Computed values

Task: estimate the transition-state theory on r²SCAN+rVV10 result for the etch step (*O)3SiF + HCOOH(g) → (*O)2SiF(OCHO) + *OH (HCOOH breaking the Si-O back bond) on amorphous SiO2 with a surface OH concentration of 4.1 × 10¹⁴ cm⁻² (1.45 nm² slab cell, reaction at the Si with starting bonds of 1.59 Å to F and 1.60, 1.61 and 1.63 Å to O, of which the 1.63 Å one is cleaved) (remark: this method missed its lab check on barriers; one patch of a glass that a learned potential made; one site of one small amorphous model; the reference surface relaxed to a lower form; the surface is metastable, as it has a lower form).
Answer: log10 of the rate of crossing the barrier in s⁻¹ (from the gas at 1 Torr, per free site, 250 °C) -2.8, log10 of the rate of crossing the barrier in s⁻¹ (from the gas at 1 Torr, per free site, 600 °C) -1.5, log10 of the rate constant of crossing the barrier in s⁻¹ (from the adsorbed state, 25 °C) -6.9, log10 of the rate constant of crossing the barrier in s⁻¹ (from the adsorbed state, 250 °C) 1.1 and log10 of the rate constant of crossing the barrier in s⁻¹ (from the adsorbed state, 600 °C) 5.3

Task: estimate the transition-state theory on r²SCAN+rVV10 result for the etch step (*Ge)2(*GeF)SiF + HF(g) → (*Ge)(*GeF)SiF2 + *GeH (HF breaking the Si-Ge back bond) on (2×1) Si0.5Ge0.5(100) with one fluorine atom chemisorbed on each atom of the surface dimers (1.22 nm² slab cell, reaction at the Si with starting bonds of 1.59 Å to F and 2.38, 2.38 and 2.46 Å to Ge, of which the 2.38 Å one is cleaved) (remark: this method missed its lab check on barriers; one random arrangement of the alloy).
Answer: log10 of the rate of crossing the barrier in s⁻¹ (from the gas at 1 Torr, per free site, 25 °C) -12.5, log10 of the rate of crossing the barrier in s⁻¹ (from the gas at 1 Torr, per free site, 250 °C) -6.0, log10 of the rate of crossing the barrier in s⁻¹ (from the gas at 1 Torr, per free site, 600 °C) -2.4, log10 of the rate constant of crossing the barrier in s⁻¹ (from the adsorbed state, 25 °C) -11.9, log10 of the rate constant of crossing the barrier in s⁻¹ (from the adsorbed state, 250 °C) -1.4 and log10 of the rate constant of crossing the barrier in s⁻¹ (from the adsorbed state, 600 °C) 4.2

Q: What does transition-state theory on rev-vdW-DF2//r²SCAN+rVV10 give for the etch step (*Si)SiI3 + HCl(g) → *SiH + SiI3Cl(g) (HCl breaking the last Si-Si back bond) on slab of Si(111) whose top-layer atoms are each capped with one H (simulation cell of 1.15 nm²) (remark: r2SCAN+rVV10 missed its lab check on barriers; a lower path may exist)?
A: The log10 of the rate of crossing the barrier in s⁻¹ (from the gas at 1 Torr, per free site, 25 °C) is -29.0, the log10 of the rate of crossing the barrier in s⁻¹ (from the gas at 1 Torr, per free site, 250 °C) is -15.4, the log10 of the rate of crossing the barrier in s⁻¹ (from the gas at 1 Torr, per free site, 600 °C) is -8.0, the log10 of the rate constant of crossing the barrier in s⁻¹ (from the adsorbed state, 25 °C) is -23.7 and the log10 of the rate constant of crossing the barrier in s⁻¹ (from the adsorbed state, 250 °C) is -8.6.

Task: estimate the transition-state theory on rev-vdW-DF2//r²SCAN+rVV10 result for the reaction BCl3(g) + H* → BCl2* + HCl(g) (exchange with a surface group; the two bonds swap partners) at a surface Ge atom on H-covered Ge(110) (1.36 nm² cell) (remark: not checked against measurements).
Answer: log10 of the rate of crossing the barrier in s⁻¹ (from the gas at 1 Torr, per free site, 300 °C) -9.7, log10 of the rate of crossing the barrier in s⁻¹ (from the gas at 1 Torr, per free site, 400 °C) -7.9, log10 of the rate of crossing the barrier in s⁻¹ (from the gas at 1 Torr, per free site, 500 °C) -6.6, log10 of the rate constant of crossing the barrier in s⁻¹ (from the adsorbed state, 300 °C) -1.2, log10 of the rate constant of crossing the barrier in s⁻¹ (from the adsorbed state, 400 °C) 0.8 and log10 of the rate constant of crossing the barrier in s⁻¹ (from the adsorbed state, 500 °C) 2.3

Q: What does transition-state theory on rev-vdW-DF2//r²SCAN+rVV10 give for the reaction SiH2Cl2(g) → SiH2Cl* + Cl* (dissociative adsorption; SiH2Cl goes to the As atom and Cl to the Si atom) at the two atoms of one dimer (bare Si and bare As) on otherwise H-passivated Si(001)-2×1 surface (A = 2.36 nm² per surface cell) (remark: r2SCAN+rVV10 missed its lab check on barriers; a barrierless path may exist; a lower path may exist)?
A: The log10 of the rate of crossing the barrier in s⁻¹ (from the gas at 1 Torr, per free site, 400 °C) is -1.8, the log10 of the rate of crossing the barrier in s⁻¹ (from the gas at 1 Torr, per free site, 600 °C) is -1.0, the log10 of the rate of crossing the barrier in s⁻¹ (from the gas at 1 Torr, per free site, 800 °C) is -0.5, the log10 of the rate of crossing the barrier in s⁻¹ (from the gas at 1 Torr, per free site, 1000 °C) is -0.1, the log10 of the rate constant of crossing the barrier in s⁻¹ (from the adsorbed state, 400 °C) is 7.3 and the log10 of the rate constant of crossing the barrier in s⁻¹ (from the adsorbed state, 600 °C) is 8.3.

Q: What does transition-state theory on rev-vdW-DF2//r²SCAN+rVV10 give for the etch step CHF3(g) → CHF2 (on 1 Pt) + F (on 1 Pt) (CHF3 breaking its C-F bond) on uncovered Pt(111) surface (surface area of 1.07 nm² per cell) (remark: not checked against measurements; its electronic state is in doubt)?
A: The log10 of the rate of crossing the barrier in s⁻¹ (from the gas at 1 Torr, per free site, 25 °C) is -29.7, the log10 of the rate of crossing the barrier in s⁻¹ (from the gas at 1 Torr, per free site, 250 °C) is -15.7, the log10 of the rate of crossing the barrier in s⁻¹ (from the gas at 1 Torr, per free site, 600 °C) is -8.0, the log10 of the rate constant of crossing the barrier in s⁻¹ (from the adsorbed state, 25 °C) is -22.1 and the log10 of the rate constant of crossing the barrier in s⁻¹ (from the adsorbed state, 250 °C) is -7.2.

Q: What does transition-state theory on ωB97M-V//r²SCAN+rVV10 with a CCSD(T) cluster correction give for the reaction N-H* + Si2Cl6 → N-Si(SiCl3)Cl2* + HCl (first ligand exchange; SiCl3 = trichlorosilyl) on (0001) surface of β-Si3N4 covered by 6.0 NH2 and 6.0 NH per nm² (A = 1.50 nm² per surface cell) (remark: r2SCAN+rVV10 missed its lab check on barriers)?
A: The log10 of the rate of crossing the barrier in s⁻¹ (from the gas at 1 Torr, per free site, 100 °C) is 2.3, the log10 of the rate of crossing the barrier in s⁻¹ (from the gas at 1 Torr, per free site, 200 °C) is 1.6, the log10 of the rate of crossing the barrier in s⁻¹ (from the gas at 1 Torr, per free site, 300 °C) is 1.2, the log10 of the rate of crossing the barrier in s⁻¹ (from the gas at 1 Torr, per free site, 400 °C) is 0.9, the log10 of the rate constant of crossing the barrier in s⁻¹ (from the adsorbed state, 100 °C) is 6.8 and the log10 of the rate constant of crossing the barrier in s⁻¹ (from the adsorbed state, 200 °C) is 8.1.

Task: estimate the transition-state theory on rev-vdW-DF2//r²SCAN+rVV10 result for the reaction O-H* + MoO2Cl2 → O-MoO2Cl* + HCl (first ligand exchange) on β-phase Ga2O3(010) surface after hydroxylation, with areal densities of 5.8 nm⁻² for terminal OH and 5.8 nm⁻² for bridging OH (A = 1.37 nm² per surface cell) (remark: r2SCAN+rVV10 missed its lab check on barriers; a higher saddle may lie on the way).
Answer: log10 of the rate of crossing the barrier in s⁻¹ (from the gas at 1 Torr, per free site, 300 °C) 4.2, log10 of the rate of crossing the barrier in s⁻¹ (from the gas at 1 Torr, per free site, 400 °C) 3.6, log10 of the rate constant of crossing the barrier in s⁻¹ (from the adsorbed state, 100 °C) 2.6, log10 of the rate constant of crossing the barrier in s⁻¹ (from the adsorbed state, 200 °C) 4.7, log10 of the rate constant of crossing the barrier in s⁻¹ (from the adsorbed state, 300 °C) 6.1 and log10 of the rate constant of crossing the barrier in s⁻¹ (from the adsorbed state, 400 °C) 7.0

Task: estimate the transition-state theory on r²SCAN+rVV10 result for the reaction Si-H* + HfCl4 → Si-HfCl3* + HCl (ligand exchange on a hydrogen-ended surface) on 4H-SiC(0001), with one H on each top Si atom (A = 0.98 nm² per surface cell) (remark: not checked against measurements; on the hexagonally stacked one of this polytype's two terraces).
Answer: log10 of the rate of crossing the barrier in s⁻¹ (from the gas at 1 Torr, per free site, 100 °C) -33.1, log10 of the rate of crossing the barrier in s⁻¹ (from the gas at 1 Torr, per free site, 200 °C) -25.9, log10 of the rate of crossing the barrier in s⁻¹ (from the gas at 1 Torr, per free site, 300 °C) -21.1, log10 of the rate of crossing the barrier in s⁻¹ (from the gas at 1 Torr, per free site, 400 °C) -17.7, log10 of the rate constant of crossing the barrier in s⁻¹ (from the adsorbed state, 100 °C) -25.2 and log10 of the rate constant of crossing the barrier in s⁻¹ (from the adsorbed state, 200 °C) -17.3

Q: What does transition-state theory on RPBE//r²SCAN+rVV10 give for the ligand transfer F* + SiCl2(CH3)2 → Cl* + SiFCl(CH3)2, which hands Cl to the added Hf atom (originally bonded to 6 F) on (100) HfF4 with one additional HfF4 unit (surface area of 1.52 nm² per cell) (remark: r2SCAN+rVV10 missed its lab check on barriers)?
A: The log10 of the rate of crossing the barrier in s⁻¹ (from the gas at 1 Torr, per free site, 150 °C) is -11.5, the log10 of the rate of crossing the barrier in s⁻¹ (from the gas at 1 Torr, per free site, 250 °C) is -9.3 and the log10 of the rate of crossing the barrier in s⁻¹ (from the gas at 1 Torr, per free site, 350 °C) is -7.9.